DFT results

monoclinic GaAl<sub>7</sub>N<sub>8</sub> [Cm, monoclinic], substitutional tungsten on the aluminum site, ordered alloy, Wyckoff position 4b, coordinated by 4 N at an average distance of 1.89 Å
functional: HSE06
d<sub>NN</sub>(W–N) at q = 0: 2.00 Å
off-centre displacement of the W atom at charge 0: 0.21 Å
d<sub>NN</sub>(W–N) at q = -1: 2.05 Å
off-centre displacement of the W atom at charge -1: 0.51 Å
d<sub>NN</sub>(W–N) at q = -2: 2.11 Å
off-centre displacement of the W atom at charge -2: 0.26 Å

YAl3N4 [Cm], interstitial W, an ordered alloy
functional: DD-RSH-CAM
remark: the guest may have taken a host atom's site; this charge state isn't settled
d<sub>NN</sub>(W–N) at q = +6: 1.82 Å
d<sub>NN</sub>(W–N) at q = +5: 1.85 Å